Computed values

TaMo₃Se₈ (space group P6̄m2, #187), Se_Mo[0] defect (site 2 of 2), calculated in a cell of 36 atoms by PBE+D3(BJ) → density of states N(E) averaged over approximately E_F ± 0.4 eV 0.310 states/eV per atom
hexagonal Na3Sb (space group P63/mmc), (10-10) surface, 9.3 Å film by r2SCAN meta-GGA → WF 3.2 eV
Sn2S3Se (space group Cm), sheet, 2 layers by PBE0@PBE (remark: doubtful) → electron affinity 4.6 eV
dihafnium sulfide (Hf₂S) (space group P6₃/mmc, #194), P_S defect, 1 of 8 replaced by DFT (PBE) → lattice parameter a 3.392 angstrom, c lattice constant 11.78 angstrom, mean dopant–neighbour distance over the 6 closest atoms 2.625 angstrom, change in average atomic volume 0.496 %
(010) Cd₂HgS₂Se surface (space group Cm, #8), t_film = 6.2 Å by HSE06@PBE → E_vac − E_VBM 6.3 eV
boron nitride (BN), Si_B defect in a sheet, 1 of 16 replaced by r2SCAN meta-GGA → substitution energy 3.0 eV
(010) Rh2O3(II)-type indium oxide surface, t_film = 8.3 Å by PBE0@PBE → E_vac − E_VBM 8.0 eV; vs experiment: In2O3 (Ia-3): ionisation energy = 8.15 eV
MgSiO3 (space group C2/m), (001) surface, 16.5 Å film by DFT (PBEsol) → E_surf 1.6 J/m²
GaAl₂Sb₃ (space group P3m1, #156), Ga_Al[0] defect (site 2 of 2), 24 atoms per supercell, pure elements as reference by DFT (PBE) → formation energy E_f 0.0 eV
NiCu₂ (space group Immm, #71) by MEAM (force field) → cell volume per atom 11 A^3/atom
molybdenum tetraboride (MoB₄) (space group Immm, #71), (110) facet, t_film = 5.1 Å by DFT (PBE) → density of states N(E) averaged over approximately E_F ± 0.2 eV 0.395 states/eV per atom
W2Mo5 (space group C2/m) by PET-OMAD-S (machine-learned potential) (remark: without LO-TO splitting) → maximum zone-center phonon frequency (no LO-TO splitting) 243 cm-1
willemite-II silicon nitride (space group I4̄3d, #220), C_N defect, 1 of 16 replaced by DFT (PBE) → total spin moment per cell 1 Bohr magnetons, maximum site-projected spin moment 0.702 Bohr magnetons
ordered W₀.₅Mo₀.₅Se₂ (space group P6̄m2, #187), As_Se defect (next to 3 W), 1 of 16 replaced by PBE+D3(BJ) → lattice parameter a 3.286 angstrom, c lattice constant 12.55 angstrom, mean dopant–neighbour distance over the 3 closest atoms 2.530 angstrom, change in average atomic volume -0.941 %
Sb4S3Se3 (space group Pmn21), sheet, 1 layer by r2SCAN+D3(BJ) (remark: doubtful) → E_vac − E_VBM 5.6 eV
IrNi₃Ge₂Si₂ (space group Pm, #6) by DFT (PBE) → density of states N(E) averaged over approximately E_F ± 0.4 eV 0.304 states/eV per atom
Ga3InN4 (space group Cm), (010) surface, 5.0 Å film by DFT (PBE) → E_vac − E_VBM 5.4 eV
TaN (space group P-62m), (10-10) surface, 7.4 Å film by DFT (PBE) (remark: doubtful: it includes the strain energy of another functional's geometry) → E_surf 2.8 J/m²
W₃SeS₅, 2D form by r2SCAN meta-GGA → mean NN distance 2.423 angstrom, out-of-plane distance between the outermost atoms 3.280 angstrom, lattice parameter a 5.548 angstrom, average distance from S to its 3 nearest neighbors 2.410 angstrom, average distance from Se to its 3 nearest neighbors 2.537 angstrom
CsMoFeP2 (space group I-4m2), (100) surface, 7.9 Å film by DFT (PBE) → net magnetization 0.6 Bohr magnetons per atom
(110) ordered PbS₀.₅Se₀.₅ surface (space group P4/mmm, #123), t_film = 9.0 Å by PW91 → E_vac − E_VBM 4.3 eV
(112̄0) Y₃C₂I surface (space group P3̄m1, #164), t_film = 7.5 Å by HSEsol → calculated lowest direct bandgap 1.128 eV
ordered CaW₀.₅Mo₀.₅O₄ (space group C2, #5), Y_Ca defect (site 1 of 2), 1 of 4 replaced by DFT (PBEsol) (remark: doubtful: it includes the strain energy of another functional's geometry) → substitution energy -0.3 eV
(010) HfMo surface (space group Cmmm, #65), t_film = 7.4 Å by DFT (PBE) → E_surf 1.7 J/m²
CdMnZnTe₃ (space group Imm2, #44) by PW91+U → net magnetization 0.8 Bohr magnetons per atom
strontium sulfide (SrS), (001) surface slab, roughly 9 angstroms thick by HSE06 hybrid DFT → electron affinity 1.7 eV
(112̄0) Ga₂AlAsSb₂ surface (space group P3m1, #156), t_film = 4.2 Å by r2SCAN meta-GGA → E_vac − E_VBM 5.3 eV
(010) monoclinic KO₃Cl surface, t_film = 5.6 Å by revTPSS (remark: doubtful: it includes the strain energy of another functional's geometry) → E_surf 0.1 J/m²
SrPdZnSi₂ (space group I4̄m2, #119) by PET-OMat-S (machine-learned potential) → cell volume per atom 19 A^3/atom
In₄GaAlN₆ (space group Cm, #8) by r2SCAN meta-GGA → directionally averaged hole effective mass (harmonic mean) 0.324 m0, formation energy referenced to the P31m phases of Ga₅AlN₆ and In₅AlN₆ -2.246 meV atom⁻¹
HfSnSe₄ (space group P3̄m1, #164), Sb_Sn defect, 1 of 4 replaced by PBE+D3(BJ) → lattice parameter a 3.777 angstrom, c lattice constant 12.17 angstrom, mean dopant–neighbour distance over the 6 closest atoms 2.747 angstrom, change in average atomic volume 0.194 %
MgHf₂O₅ (space group Cmcm, #63) by r2SCAN meta-GGA → cell volume per atom 13 A^3/atom